First-principles data

We ran MACE-MPA-0 (machine-learned potential) on DyAgCu3Au intermetallic in R3m, No. 160 and found that its ΔHf is -0.31 eV/atom. When Ru3NiAl4 intermetallic in Cmmm, No. 65 is calculated with MACE-MPA-0 (machine-learned potential), the volume is 13.3 A^3/atom. When silver telluride (Ag2Te3) in Fdd2, No. 43 is calculated with PBEsol, the near-Fermi-level density of states (DOS, window half-width ≈ 0.2 eV) is 0.118 states/eV per atom, the G_Hill is 9.17 GPa, the Young's modulus (Voigt–Reuss–Hill average) is 25.50 GPa, the ν_VRH is 0.391, the speed of sound (longitudinal, polycrystalline) is 2.719 km/s and the transverse wave speed cT in a polycrystalline solid is 1.152 km/s. When Mg4La2PtZn in Amm2 is calculated with PBEsol, the lowest zone-center optical phonon frequency (negative if imaginary) is 66.13 cm^-1.